Relaxed structures from a DFT study of interstitial Ru at the perfect screw dislocation in Si (Fd-3m)

They can include metastable forms and reference structures, such as a clean host or a free molecule. Learned potentials proposed many of the starting structures, and made any amorphous part.

The defect in the dipole's cell (RuSi576), relaxed in r2SCAN:
577
Lattice="20.3435 -18.8596 1.9249 19.8426 18.8596 -1.9245 0 0 15.3992" pbc="T T T"
Si 28.897 9.804 -0.925
Si 13.28 8.972 -0.717
Si 26.659 9.071 -0.707
Si 13.277 6.615 -0.639
Si 15.501 9.775 -0.575
Si 15.498 12.133 -0.56
Si 24.411 13.011 -0.569
Si 17.765 5.876 -0.463
Si 24.447 5.921 -0.499
Si 19.973 9.039 -0.497
Si 22.194 9.845 -0.526
Si 22.188 12.203 -0.487
Si 17.718 12.934 -0.467
Si 24.464 3.564 -0.356
Si 19.983 6.682 -0.441
Si 22.252 2.762 -0.271
Si 17.796 3.522 -0.313
Si 17.695 15.289 -0.343
Si 19.906 16.104 -0.307
Si 19.833 18.455 -0.053
Si 15.74 0.363 -0.023
Si 22.331 0.411 -0.014
Si 39.028 0.375 0.008
Si 13.574 -0.453 0.052
Si 26.863 -0.36 0.141
Si 5.595 0.439 0.082
Si 29.105 0.418 0.2
Si 24.651 -3.507 0.381
Si 13.507 -2.812 0.364
Si 5.484 2.783 0.358
Si 34.524 3.443 0.403
Si 26.875 -2.71 0.506
Si 32.338 2.537 0.53
Si 11.321 -3.702 0.648
Si 7.717 3.507 0.605
Si 11.308 -6.021 0.728
Si 7.71 5.881 0.696
Si 29.128 -6.697 0.803
Si 30.032 6.629 0.894
Si 9.922 9.017 0.949
Si 9.925 6.653 1.038
Si 30.03 9.002 0.951
Si 9.059 -6.693 1.06
Si 31.368 -6.003 1.077
Si 31.379 -3.674 1.069
Si 27.781 5.959 1.205
Si 12.154 9.772 1.165
Si 12.207 2.678 1.346
Si 27.771 3.626 1.276
Si 14.41 5.846 1.332
Si 25.546 9.854 1.256
Si 25.546 12.217 1.307
Si 14.371 12.922 1.349
Si 33.577 -2.873 1.411
Si 6.764 -2.663 1.382
Si 16.632 6.648 1.433
Si 23.327 6.706 1.429
Si 16.624 9.005 1.37
Si 23.32 9.064 1.383
Si 18.846 9.807 1.424
Si 4.544 -3.486 1.498
Si 14.428 3.487 1.489
Si 21.108 5.901 1.492
Si 18.836 12.162 1.455
Si 21.055 12.968 1.457
Si 10.289 -0.549 1.605
Si 18.922 2.733 1.647
Si 25.581 2.782 1.58
Si 21.134 3.545 1.635
Si 21.027 15.322 1.59
Si 33.319 -0.575 1.738
Si 35.585 0.317 1.911
Si 2.185 0.415 1.903
Si 12.409 0.355 1.885
Si 18.998 0.382 1.918
Si 25.618 0.431 1.938
Si 16.79 -0.434 1.96
Si 23.422 -0.384 1.959
Si 6.678 -0.339 2.028
Si 19.139 -16.133 2.192
Si 21.355 -15.315 2.207
Si 21.294 -3.541 2.212
Si 16.837 -2.788 2.189
Si 21.342 -12.959 2.335
Si 19.093 -6.705 2.339
Si 21.313 -5.897 2.346
Si 14.624 -3.592 2.294
Si 23.513 -2.733 2.258
Si 35.608 2.665 2.295
Si 4.359 3.575 2.283
Si 16.878 -12.233 2.38
Si 23.562 -12.155 2.406
Si 16.874 -9.871 2.43
Si 23.563 -9.796 2.436
Si 19.097 -9.063 2.383
Si 14.633 -5.948 2.425
Si 30.394 -0.338 2.377
Si 14.656 -13.048 2.478
Si 25.787 -6.633 2.498
Si 28.015 -3.491 2.508
Si 10.157 -2.772 2.515
Si 12.414 -9.097 2.636
Si 25.783 -8.989 2.565
Si 12.418 -6.747 2.638
Si 31.154 3.353 2.636
Si 28.019 -5.859 2.667
Si 8.815 2.867 2.651
Si 31.171 5.771 2.74
Si 30.229 -2.685 2.814
Si 8.713 0.562 2.931
Si 28.896 9.822 2.918
Si 7.937 -5.868 3.045
Si 11.06 5.85 3.03
Si 32.497 -6.732 3.054
Si 13.277 8.999 3.13
Si 7.949 -3.498 3.157
Si 28.869 2.9 3.182
Si 11.064 3.484 3.178
Si 13.284 6.636 3.214
Si 26.668 6.71 3.179
Si 26.664 9.069 3.154
Si 19.972 9.033 3.348
Si 15.501 9.788 3.274
Si 22.193 9.838 3.318
Si 15.491 12.147 3.286
Si 24.409 13 3.267
Si 34.692 -3.579 3.374
Si 17.76 5.868 3.382
Si 24.444 5.928 3.353
Si 19.98 6.676 3.402
Si 22.187 12.196 3.356
Si 17.713 12.943 3.381
Si 36.908 -2.785 3.514
Si 3.393 -2.718 3.477
Ru 32.32 0.71 3.537
Si 15.57 2.696 3.472
Si 17.786 3.511 3.53
Si 24.461 3.573 3.496
Si 17.687 15.3 3.501
Si 19.9 16.107 3.544
Si 22.252 2.763 3.584
Si 28.716 0.652 3.706
Si 3.239 -0.378 3.813
Si 36.825 -0.431 3.759
Si 15.613 0.354 3.833
Si 39.046 0.38 3.82
Si 19.821 18.458 3.805
Si 13.387 -0.46 3.932
Si 20.12 -0.407 3.866
Si 5.406 0.437 3.895
Si 22.316 0.411 3.852
Si 26.657 -0.381 3.955
Si 22.49 -16.095 4.101
Si 17.958 -3.575 4.128
Si 20.171 -2.76 4.107
Si 17.993 -15.367 4.153
Si 24.645 -3.508 4.244
Si 13.494 -2.805 4.211
Si 5.474 2.796 4.206
Si 17.992 -13.006 4.286
Si 24.689 -12.93 4.332
Si 20.216 -12.193 4.27
Si 20.215 -9.834 4.31
Si 22.439 -9.028 4.347
Si 15.755 -6.734 4.336
Si 22.435 -6.67 4.297
Si 17.974 -5.93 4.258
Si 34.479 3.488 4.292
Si 13.536 -12.26 4.45
Si 15.753 -9.094 4.37
Si 24.658 -5.866 4.387
Si 26.875 -2.713 4.363
Si 26.913 -12.144 4.498
Si 13.532 -9.901 4.514
Si 26.916 -9.785 4.506
Si 11.262 -3.527 4.462
Si 7.66 3.688 4.489
Si 11.268 -5.902 4.562
Si 32.205 2.784 4.643
Si 7.673 6.008 4.559
Si 29.145 -9.019 4.739
Si 29.145 -6.652 4.651
Si 30.02 6.635 4.724
Si 9.93 9.041 4.791
Si 30.022 9.005 4.779
Si 9.053 -6.671 4.911
Si 31.362 -5.858 4.896
Si 31.358 -3.477 4.86
Si 9.925 6.679 4.877
Si 30.598 0.47 4.976
Si 12.149 9.83 4.998
Si 27.782 5.933 5.093
Si 25.534 9.871 5.099
Si 6.775 -2.696 5.198
Si 33.555 -2.678 5.244
Si 12.219 2.647 5.223
Si 27.776 3.581 5.208
Si 14.413 5.83 5.176
Si 16.627 9.001 5.211
Si 23.315 9.067 5.231
Si 25.532 12.225 5.156
Si 14.36 12.972 5.176
Si 4.552 -3.502 5.333
Si 14.439 3.468 5.342
Si 21.101 5.905 5.34
Si 16.635 6.641 5.28
Si 23.318 6.71 5.277
Si 18.85 9.806 5.269
Si 18.842 12.164 5.296
Si 21.063 12.971 5.302
Si 33.435 -0.291 5.401
Si 25.564 2.793 5.442
Si 21.039 15.328 5.43
Si 8.694 0.533 5.45
Si 18.913 2.734 5.491
Si 21.124 3.549 5.482
Si 6.574 -0.372 5.728
Si 18.982 0.382 5.74
Si 35.697 0.379 5.697
Si 16.79 -0.437 5.76
Si 23.396 -0.379 5.833
Si 2.188 0.413 5.794
Si 25.583 0.451 5.822
Si 12.309 0.323 5.879
Si 19.153 -16.132 6.027
Si 21.368 -15.319 6.046
Si 16.832 -2.788 6.028
Si 14.62 -3.596 6.137
Si 21.292 -3.539 6.066
Si 23.508 -2.726 6.117
Si 35.666 2.707 6.123
Si 4.356 3.571 6.136
Si 21.35 -12.963 6.18
Si 16.877 -12.216 6.235
Si 19.097 -9.056 6.235
Si 19.091 -6.7 6.193
Si 21.311 -5.894 6.2
Si 14.65 -13.011 6.347
Si 23.571 -12.157 6.254
Si 16.874 -9.858 6.282
Si 23.568 -9.8 6.285
Si 25.793 -6.65 6.349
Si 14.633 -5.951 6.264
Si 25.796 -9.014 6.411
Si 12.41 -6.734 6.439
Si 28.019 -3.489 6.4
Si 8.825 2.756 6.355
Si 12.407 -9.092 6.457
Si 28.021 -5.86 6.524
Si 10.167 -2.882 6.507
Si 31.08 3.595 6.594
Si 31.119 5.936 6.642
Si 30.274 -2.827 6.822
Si 10.272 -0.576 6.782
Si 28.892 9.816 6.762
Si 32.479 -6.655 6.884
Si 7.92 -5.863 6.9
Si 11.044 5.851 6.866
Si 13.277 8.99 6.947
Si 7.918 -3.497 7.034
Si 11.033 3.482 6.996
Si 13.278 6.627 7.04
Si 26.639 6.759 7.012
Si 26.65 9.099 6.996
Si 30.489 -0.52 7.097
Si 28.884 2.79 7.144
Si 15.498 9.791 7.105
Si 15.491 12.154 7.107
Si 24.413 13.008 7.127
Si 34.676 -3.518 7.185
Si 17.768 5.874 7.232
Si 24.432 5.938 7.203
Si 19.975 9.039 7.199
Si 22.197 9.845 7.171
Si 22.189 12.204 7.209
Si 17.715 12.942 7.219
Si 3.415 -2.721 7.316
Si 15.589 2.701 7.33
Si 19.987 6.682 7.256
Si 17.695 15.298 7.335
Si 36.903 -2.766 7.356
Si 22.234 2.768 7.435
Si 17.8 3.52 7.387
Si 24.442 3.584 7.352
Si 19.909 16.106 7.381
Si 36.822 -0.417 7.606
Si 32.571 0.377 7.61
Si 19.837 18.458 7.616
Si 3.37 -0.378 7.667
Si 20.061 -0.405 7.717
Si 15.748 0.361 7.677
Si 22.252 0.417 7.699
Si 39.03 0.389 7.664
Si 13.58 -0.453 7.751
Si 26.665 -0.369 7.793
Si 5.595 0.439 7.774
Si 22.487 -16.094 7.957
Si 18.035 -15.337 7.984
Si 17.947 -3.566 7.977
Si 20.159 -2.756 7.956
Si 18.012 -12.984 8.129
Si 20.231 -12.181 8.113
Si 22.438 -6.667 8.145
Si 17.968 -5.921 8.108
Si 24.643 -3.509 8.096
Si 13.51 -2.812 8.062
Si 28.757 0.59 8.139
Si 5.486 2.782 8.053
Si 34.532 3.493 8.113
Si 24.69 -12.933 8.189
Si 20.224 -9.826 8.156
Si 15.755 -9.076 8.224
Si 22.445 -9.023 8.194
Si 15.749 -6.721 8.189
Si 24.661 -5.867 8.233
Si 26.864 -2.701 8.236
Si 13.525 -12.212 8.318
Si 11.323 -3.7 8.346
Si 32.32 2.676 8.288
Si 7.718 3.505 8.302
Si 26.906 -12.132 8.395
Si 13.527 -9.852 8.366
Si 26.911 -9.781 8.384
Si 11.309 -6.019 8.425
Si 7.711 5.879 8.393
Si 29.15 -6.67 8.509
Si 29.146 -9.034 8.594
Si 29.999 6.723 8.616
Si 9.927 9.011 8.643
Si 9.926 6.648 8.733
Si 30.016 9.068 8.66
Si 9.057 -6.684 8.751
Si 31.375 -5.91 8.808
Si 31.381 -3.545 8.846
Si 12.167 9.747 8.844
Si 27.754 6.03 8.919
Si 12.207 2.679 9.043
Si 27.743 3.712 9.018
Si 14.411 5.847 9.016
Si 25.543 9.862 8.967
Si 25.543 12.224 9.012
Si 14.39 12.9 9.037
Si 6.763 -2.666 9.078
Si 16.633 6.649 9.123
Si 23.324 6.713 9.138
Si 16.623 9.008 9.053
Si 23.317 9.07 9.087
Si 18.845 9.809 9.117
Si 18.833 12.166 9.145
Si 4.544 -3.488 9.194
Si 33.604 -2.786 9.155
Si 14.429 3.488 9.181
Si 21.105 5.906 9.198
Si 21.053 12.969 9.153
Si 10.29 -0.549 9.304
Si 25.567 2.801 9.282
Si 21.133 3.55 9.347
Si 21.024 15.324 9.285
Si 18.922 2.736 9.353
Si 33.613 -0.442 9.498
Si 2.188 0.414 9.586
Si 12.411 0.355 9.584
Si 18.991 0.387 9.639
Si 25.506 0.442 9.625
Si 35.795 0.369 9.608
Si 16.786 -0.43 9.672
Si 23.342 -0.38 9.66
Si 6.672 -0.342 9.725
Si 19.156 -16.122 9.874
Si 21.368 -15.308 9.897
Si 21.284 -3.54 9.913
Si 16.838 -2.783 9.891
Si 21.348 -12.953 10.031
Si 19.092 -6.699 10.039
Si 21.311 -5.894 10.047
Si 14.625 -3.586 9.994
Si 23.495 -2.726 9.961
Si 35.676 2.71 9.974
Si 4.359 3.569 9.979
Si 16.89 -12.211 10.081
Si 23.567 -12.152 10.103
Si 16.881 -9.855 10.13
Si 23.567 -9.794 10.134
Si 19.102 -9.054 10.082
Si 14.636 -5.939 10.126
Si 14.668 -13.009 10.185
Si 25.792 -6.634 10.2
Si 10.158 -2.772 10.214
Si 12.415 -9.079 10.341
Si 25.786 -8.989 10.265
Si 12.42 -6.733 10.34
Si 28.042 -3.498 10.254
Si 31.162 3.506 10.319
Si 28.028 -5.866 10.373
Si 8.812 2.863 10.35
Si 31.155 5.868 10.438
Si 8.708 0.558 10.629
Si 28.774 0.602 10.581
Si 28.889 9.848 10.637
Si 32.522 -6.767 10.731
Si 7.936 -5.865 10.745
Si 11.059 5.844 10.727
Si 30.276 -2.794 10.775
Si 13.286 8.973 10.818
Si 7.948 -3.496 10.856
Si 28.917 2.901 10.855
Si 11.061 3.479 10.876
Si 13.288 6.619 10.905
Si 26.664 6.724 10.907
Si 26.662 9.082 10.873
Si 19.967 9.037 11.049
Si 15.508 9.768 10.967
Si 22.189 9.841 11.022
Si 15.506 12.12 10.978
Si 24.405 13.003 10.972
Si 34.732 -3.608 11.063
Si 17.756 5.874 11.081
Si 24.444 5.934 11.063
Si 19.976 6.68 11.106
Si 22.183 12.199 11.058
Si 17.72 12.935 11.082
Si 36.94 -2.791 11.211
Si 3.392 -2.72 11.174
Si 15.566 2.703 11.173
Si 17.783 3.517 11.233
Si 24.472 3.578 11.211
Si 17.698 15.291 11.208
Si 19.907 16.104 11.247
Si 22.261 2.766 11.295
Si 3.226 -0.381 11.511
Si 36.943 -0.439 11.47
Si 26.775 -0.328 11.502
Si 15.611 0.36 11.541
Si 32.549 0.376 11.462
Si 39.126 0.384 11.524
Si 19.832 18.452 11.534
Si 13.385 -0.457 11.636
Si 20.13 -0.399 11.589
Si 5.396 0.431 11.594
Si 22.33 0.418 11.587
Si 30.448 -0.585 11.665
Si 22.493 -16.098 11.795
Si 18.044 -15.339 11.84
Si 17.959 -3.567 11.83
Si 20.171 -2.753 11.811
Si 24.649 -3.492 11.938
Si 13.495 -2.801 11.913
Si 5.467 2.789 11.907
Si 18.016 -12.984 11.982
Si 24.687 -12.937 12.03
Si 20.234 -12.178 11.968
Si 20.225 -9.821 12.008
Si 22.447 -9.019 12.046
Si 15.761 -6.723 12.038
Si 22.442 -6.66 11.994
Si 17.979 -5.922 11.959
Si 26.87 -2.673 12.048
Si 34.538 3.489 11.963
Si 15.763 -9.079 12.072
Si 24.665 -5.855 12.083
Si 32.326 2.676 12.12
Si 13.545 -12.232 12.156
Si 26.91 -12.158 12.196
Si 13.544 -9.88 12.216
Si 26.91 -9.804 12.204
Si 11.262 -3.522 12.163
Si 7.653 3.678 12.189
Si 11.268 -5.895 12.266
Si 7.666 5.996 12.259
Si 29.14 -9.054 12.439
Si 29.148 -6.697 12.354
Si 30.028 6.656 12.433
Si 9.926 9.015 12.496
Si 30.025 9.019 12.492
Si 9.05 -6.653 12.621
Si 31.409 -6.049 12.632
Si 31.433 -3.735 12.64
Si 9.919 6.659 12.579
Si 12.166 9.741 12.713
Si 27.816 5.888 12.785
Si 25.531 9.874 12.813
Si 6.772 -2.699 12.901
Si 12.215 2.648 12.924
Si 27.847 3.512 12.906
Si 14.409 5.833 12.881
Si 16.625 8.999 12.918
Si 23.312 9.067 12.936
Si 25.529 12.228 12.864
Si 14.386 12.887 12.89
Si 4.548 -3.5 13.036
Si 33.613 -2.838 12.978
Si 14.434 3.471 13.045
Si 21.1 5.906 13.044
Si 16.631 6.641 12.983
Si 23.318 6.709 12.986
Si 18.847 9.805 12.973
Si 18.842 12.162 13.003
Si 21.062 12.971 13.007
Si 25.614 2.783 13.139
Si 21.038 15.327 13.138
Si 8.687 0.529 13.151
Si 18.915 2.737 13.194
Si 21.126 3.551 13.187
Si 33.715 -0.483 13.255
Si 6.566 -0.374 13.43
Si 35.859 0.353 13.426
Si 16.794 -0.432 13.468
Si 23.526 -0.368 13.524
Si 2.194 0.409 13.509
Si 18.989 0.386 13.455
Si 25.775 0.448 13.486
Si 12.302 0.324 13.58
Si 19.173 -16.127 13.725
Si 21.381 -15.316 13.746
Si 16.833 -2.784 13.731
Si 14.621 -3.592 13.839
Si 21.3 -3.529 13.764
Si 23.519 -2.717 13.812
Si 35.685 2.687 13.813
Si 4.351 3.566 13.84
Si 21.356 -12.961 13.881
Si 16.89 -12.211 13.932
Si 19.105 -9.05 13.935
Si 19.099 -6.693 13.893
Si 21.32 -5.886 13.898
Si 14.669 -13.013 14.039
Si 23.574 -12.16 13.954
Si 16.883 -9.853 13.982
Si 23.566 -9.804 13.983
Si 25.787 -6.665 14.04
Si 14.636 -5.947 13.967
Si 25.792 -9.026 14.108
Si 12.412 -6.729 14.142
Si 28.017 -3.52 14.066
Si 30.464 -0.652 14.093
Si 8.82 2.753 14.057
Si 12.412 -9.086 14.161
Si 28.01 -5.885 14.21
Si 10.165 -2.881 14.209
Si 31.17 3.474 14.186
Si 31.156 5.843 14.291
Si 30.287 -2.938 14.474
Si 10.266 -0.576 14.483
Si 32.518 -6.78 14.609
Si 7.917 -5.86 14.612
Si 11.041 5.846 14.573
Si 7.916 -3.495 14.74
Si 11.029 3.478 14.699
Si 26.663 6.72 14.705
Si 28.995 2.706 14.829
Si 34.719 -3.626 14.908
Si 3.412 -2.72 15.021
Si 15.585 2.704 15.032
Si 36.915 -2.792 15.073
Si 32.459 0.23 15.108
Si 3.371 -0.377 15.38
Si 20.113 -0.403 15.411
Si 36.826 -0.445 15.378
Si 22.481 -16.097 15.665
Si 18.046 -15.344 15.687
Si 17.954 -3.564 15.677
Si 20.168 -2.755 15.656
Si 18.016 -12.99 15.829
Si 20.233 -12.183 15.814
Si 22.443 -6.666 15.843
Si 17.972 -5.921 15.808
Si 24.685 -12.939 15.892
Si 20.225 -9.827 15.857
Si 15.757 -9.082 15.922
Si 22.446 -9.023 15.894
Si 15.752 -6.725 15.888
Si 24.666 -5.867 15.926
Si 13.536 -12.23 16.006
Si 26.9 -12.142 16.096
Si 13.531 -9.866 16.063
Si 26.901 -9.795 16.083
Si 29.133 -9.054 16.293
